Calculated properties

Calculations on a Sn-for-Bi substitution (SnBi) in AgBi₃O₁₀P₂ (space group P1, No. 1) (on the 1a site, fractional coordinates 0.18, 0.59, 0.07) with r2SCAN with HSE06 band edges yield a ZPL position for electron capture by a center of charge 0 of 2.38 eV, a reorganisation energy λ for electron capture by a centre of charge 0 of 1.11 eV, a mean phonon energy E_ph for capture of an electron by the 0 charge state of 58 meV, a lower-bound estimate of the Huang–Rhys parameter S for electron trapping in charge state 0 of 19.2, a configuration-coordinate crossing-point barrier for electron capture by the 0 charge state of 0.37 eV and a luminescence band maximum for radiative capture of an electron by the defect with charge 0 of 1.28 eV.

Calculations on a Ca-for-Y substitution neighboring a vacant Y site (CaY–VY) in cubic yttrium oxide with DFT-HSE06 (remark: Ca_Y–v_Y(+2) can rearrange into a lower defect; the host may rearrange around Ca_Y–v_Y(+2); shallow levels aren't counted) yield a highest thermodynamically stable charge state of 2 e.

Calculations on the (010) surface of FFeO₃Se (space group P2₁/c, No. 14) (terminated by F (out of O₂F) over a half layer of Fe, Se, O, O₂F, 2 O (out of O₂F) and O) with r2SCAN+U yield an E − E_VBM of occupied surface states of 0.26 eV and a tensile surface stress τ averaged over in-plane directions of -0.4 N/m.

Calculations on the (011) surface of Sc3SiS2 (space group Immm) (ending in half a plane of Sc over S, Sc and Si) with DFT-r2SCAN yield a workfunction of 2.19 eV.

With DFT-r2SCAN, we obtain for the (010) surface of NbO₄Zr (space group C2/m, No. 12) (terminated by NbO4Zr over NbO4Zr, from the bulk band edges) an electron affinity χ of 3.73 eV.

Calculations on Li on Sr's site in perovskite SrHfS3 (space group Pnma) (in the growth that favours it most) with r2SCAN with HSE06 band edges (remark: further charges may be stable) yield an energy of defect formation with the Fermi level at the gap centre of 0.98 eV.

Calculations on the (114) surface of KLi₃O₄Pb (space group P1̄, No. 2) (terminated by KLi3O4Pb over KLi3O4Pb) with DFT-r2SCAN yield a γ_surf of 0.96 J/m².

Calculations on the (103) surface of Bi₄O₃Sr₁₀ (space group I4/mmm, No. 139) (terminated by a half layer of Sr over SrO) with r2SCAN+rVV10 yield a γ_surf of 0.50 J/m².

Calculations on the (1110) surface of ordered Mg₀.₈Cd₀.₂S (space group I4̄m2, No. 119) (terminated by Mg₄CdS₅ over Mg₄CdS₅) with DFT-r2SCAN yield a calculated surface gap of 3.14 eV.

With r2SCAN+rVV10, we obtain for the (001) surface of Rb4Zr6CCl18 (space group C2/m) (ending in Rb2Cl6 over 3 Zr) a Rb surface-atom displacement along the outward normal, referenced to the slab center of -0.11 Å.

With r2SCAN+rVV10, we obtain for Ba2Cu2Al (space group R-3m) an E_exfol of 41.4 meV/Å^2, an E_exf of 133 meV per atom, an E_exf (lower-energy stacking) of 43.8 meV/Å^2, a Fermi-level DOS of the isolated layer of 0.65 per eV per atom and a monolayer WF of 2.72 eV.

Calculations on GdBiTe3 (space group R3m) with r2SCAN+rVV10 yield an interlayer distance in the bulk crystal of 10.46 Å and a minimum interatomic separation between neighbouring layers of 3.95 Å.

Calculations on the (100) surface of rutile NiF2 (space group P42/mnm) (ending in F over Ni, from the bulk band edges) with DFT-HSE06 yield an electron affinity χ of 3.59 eV.

Calculations on a neutral vacant In site (VIn) in InO₃Sc (space group R3̄, No. 148) (In-rich growth conditions) with DFT-r2SCAN yield a defect formation energy of 8.87 eV.

Calculations on a Ge-for-As substitution (GeAs) in As₂Mg (space group I4₁22, No. 98) with r2SCAN with HSE06 band edges yield a PL FWHM (300 K, electron capture, initial charge 0) of 0.32 eV.

With DFT-r2SCAN, we obtain for the (101̄0) surface of CaPbPd (space group P6̄2m, No. 189) (terminated by a half layer of CaPbPd over Pb) a workfunction of 3.63 eV.

With r2SCAN+rVV10, we obtain for At₄NaSb (space group C2/m, No. 12) a minimum Sb–At interatomic distance of 3.10 Å and a minimum Na–At interatomic distance of 3.20 Å.

With r2SCAN with HSE06 band edges, we obtain for Sm on Cu's site in 2H-CuAlO2 (space group P63/mmc) (in the growth that favours it most) an energy of defect formation with the Fermi level at the gap centre of 5.77 eV.

Calculations on the (101̄0) surface of Fe₂Mo Laves phase (space group P6₃/mmc, No. 194) (terminated by Mo₂Fe over 2 Fe) with DFT-r2SCAN yield a workfunction of 4.30 eV.

Calculations on a Ga-on-Sc antisite (GaSc) in Cu₂GaO₄Sc (space group P3̄m1, No. 164) with r2SCAN with HSE06 band edges yield an unpaired electron number in the q = +1 state of 1 and an unpaired electron number in the q = 0 state of 0.00.

Calculations on Se₄Sn₃ (space group R3̄m, No. 166) with r2SCAN+rVV10 yield an E_exfol of 20.7 meV/Å^2, an E_exf of 42 meV per atom, an E_exf (lower-energy stacking) of 21.2 meV/Å^2, a Fermi-level DOS of the isolated layer of 0.41 per eV per atom and a monolayer WF of 5.24 eV.

Calculations on an As-on-Sb antisite (AsSb) in ordered AlSb₀.₁₂₅As₀.₈₇₅ (space group F4̄3m, No. 216) (growth conditions giving the lowest defect formation energy) with r2SCAN with HSE06 band edges (remark: Its formation energy is below zero at every Fermi level, so either the crystal takes up this defect in bulk, or a competing phase that would limit it isn't listed) yield a defect formation energy ΔH_D,q (q = 0, E_F = E_V) of -0.41 eV.

With DFT-r2SCAN, we obtain for the (112̄0) surface of CrSiTa (space group P6̄2m, No. 189) (terminated by Cr over 2 Ta and, on the other side, terminated by 2 Cr over 3 Si) an average surface energy of the two slab faces of 3.23 J/m² and an azimuthally averaged mean surface stress (tensile > 0) of 0.5 N/m.

Calculations on the (111̄) surface of Mg₂O₄Zr (space group C2/m, No. 12) (terminated by O over O and Mg, from the bulk band edges) with DFT-r2SCAN yield an ionization potential (IP) of 6.30 eV.

With DFT-HSE06, we obtain for S vacancy in Ag5SbS4 (space group Cmc21) (remark: further charges may be stable; From another starting structure this defect rearranged the whole cell, so a lower form exists, its energies are upper limits, and its levels may be wrong) a transition level ε(0/2+) measured from the VBM of 0.43 eV and a transition level ε(0/2+) measured down from the CBM of 1.13 eV.

With DFT-HSE06, we obtain for the (100) surface of Ba2Cu2O5 (space group Pna21) (ending in O (out of BaO) over Cu, Ba (out of BaO) and O, from the bulk band edges) an ionization potential (IP) of 5.54 eV.

With DFT-r2SCAN, we obtain for a neutral La vacancy in LaPd2Ga (space group Pnma) (La-rich) a defect formation energy without geometry optimisation of 3.89 eV and a ΔM_tot of 0.0 Bohr magnetons.

Calculations on the (011̄1) surface of Cs₃Mo₂NaO₈ (space group P3̄m1, No. 164) (terminated by a half layer of Cs over O, from the bulk band edges) with DFT-HSE06 yield an ionization potential (IP) of 6.12 eV.

Calculations on a neutral vacant Cd site (VCd) in ordered Cd₀.₂₅Zn₀.₇₅Se (space group P4̄m2, No. 115) (Cd-rich growth conditions) with r2SCAN+rVV10 yield a defect formation energy without geometry optimisation of 3.74 eV.

With DFT-HSE06, we obtain for the (100) surface of Cu₂S₂Se₂SnZn (space group Fmm2, No. 42) (terminated by Cu₂S₂ over ZnSnSe₂, from the bulk band edges) an electron affinity χ of 5.19 eV.

Calculations on the (101) surface of inverse spinel copper(II) gallate (space group Imma, No. 74) (terminated by a half layer of Cu over Ga, from the bulk band edges) with DFT-r2SCAN yield an electron affinity χ of 4.22 eV.

With r2SCAN+U, we obtain for the (100) surface of CrMnO₆Sn (space group P4₂nm, No. 102) (terminated by 2 O over O) an E − E_VBM of occupied surface states of 0.56 eV and a tensile surface stress τ averaged over in-plane directions of 1.3 N/m.